Computed values

[HSE06] MgZrF6 in P4/mmm, P4/mmm order with 67% unlike pairs: ρ = 2.927 g/cc, mean NN distance = 1.998 Å
[r2SCAN+rVV10] Ti4Mn in I4/m: formation energy = -0.1 eV/atom
[r2SCAN] Sc8TeO3 in I4mm: ρ = 3.828 g/cc, mean NN distance = 2.449 Å, cell length a = 4.437 Å, unit-cell edge length c = 23.58 Å, ⟨d⟩ from the O site to its 6 NNs = 2.296 Å
[HSE06] Sc4RuCo in I422, 6 GPa: near-Fermi-level density of states (DOS, window half-width ≈ 0.2 eV) = 0.653 states/eV per atom
[MACE-MPA-0 (machine-learned potential)] Sc3PtAu2 in P4/mmm: bulk modulus = 99 GPa
[r2SCAN] LaNi2Ge in Cmcm, biaxially strained by -0.8% in the (001) plane: mean atomic volume = 18 Å³ per atom
[PET-MAD-S 1.6 (machine-learned potential)] ScSi2 in Cmcm: bulk modulus = 89 GPa
[r2SCAN] V2AgO6 in P-1, at 2 GPa: net spin moment = 0.0 μB per atom
[SevenNet-l3i5 (machine-learned potential)] La2NOCl in P3m1: mean atomic volume = 22 Å³ per atom
[r2SCAN] CdHg3Pb2Si2P8 in C2: ⟨d⟩ from the Pb site to its 4 NNs = 2.655 Å
[HSE06] RbTlCu2H4 in F-43m: formation energy = 0.1 eV/atom
[EAM (force field)] WPd3Cu2 in P4/mmm: mean atomic volume = 15 Å³ per atom
[PBEsol] NaSrRhF6 in P312, biaxially strained by +0.8% in the (0001) plane: mean atomic volume = 15 Å³ per atom
[HSE06] Rb2PdH6 in Fm-3m: theoretical Eg (direct) = 4.549 eV
[LDA (VWN)] Mg2Al in Pnma: near-Fermi-level density of states (DOS, window half-width ≈ 0.4 eV) = 0.395 states/eV per atom
[EAM (force field)] gamma-TiAl in P4/mmm, -0.5% [001] uniaxial strain: mean atomic volume = 17 Å³ per atom
[MACE-MPA-0 (machine-learned potential)] Pb3Zn2CdS3Se3 in Cm: mean atomic volume = 29 Å³ per atom
[PET-OMat-S (machine-learned potential)] Ti4InN2S in P-6m2: isotropic shear modulus μ (Hill approximation) = 92.91 GPa, polycrystalline Young's modulus (Hill) = 229.5 GPa, elastic constant C11 = 256.0 GPa, elastic constant C12 = 68.74 GPa, elastic constant C13 = 98.99 GPa, elastic constant C33 = 256.3 GPa
[r2SCAN] FeAuSb4 in P2/m (remark: doubtful: it includes the strain energy of another functional's geometry): formation energy = 0.0 eV/atom
[HSE06] Na4HF3 in Pm-3m: ρ = 2.440 g/cc, mean NN distance = 2.337 Å, cell length a = 4.673 Å, ⟨d⟩ from the Na site to its 6 NNs = 2.337 Å
[r2SCAN+D3(BJ)] LaGeTe3 in P-31m: direction-averaged hole mass mh (harmonic mean) = 0.684 m_0
[PBEsol] In3Ga3NP4As in P1, biaxially strained by +1.5% in the (010) plane: mean atomic volume = 22 Å³ per atom
[HSE06] Rh10SnGe5 in Pm, biaxially strained by -1.5% in the (001) plane: theoretical band gap Eg = 0.0 eV
[SevenNet-0 (machine-learned potential)] BaTl2Se2O8 in R-3m: formation energy = -1.3 eV/atom